Formula, Case, Theory, Zero-point-exclusive overall barrier height [eV]
outward diffusion of C at the Nb(110) surface, "1.6 C atoms/nm², from its most stable site 2.15 to 4.3 Å deep to that up to 2.15 Å deep", r²SCAN+rVV10 on rescaled rev-vdW-DF2 geometries, 1.80
inward diffusion of H at the Cu(100) surface, "1.7 H atoms/nm², from its most stable site on the surface to that up to 2.15 Å deep", r²SCAN+rVV10 on rescaled rev-vdW-DF2 geometries, 1.15